First-principles data

substrate-free ultrathin film of anatase-type TiO2 (parent space group I41/amd, (001) orientation, 6 cation layers), 2×2 cell, with 6 HF taken up on each face per 57 Å² cell by r2SCAN+rVV10 (remark: not checked against measurements) → surface excess stress parallel to the cell edge of length 7.55 Å (positive values indicate tension) 1.01 N/m, surface stress perpendicular to the 7.55 Å cell edge (tensile positive) -2.28 N/m, absolute value of the shear surface stress τxy with x parallel to the 7.55 Å lattice vector 0.00 N/m